Calculated properties

Ba2H2Br3Cl (Pm)
functional: r²SCAN
volume: 28.2 Å³/atom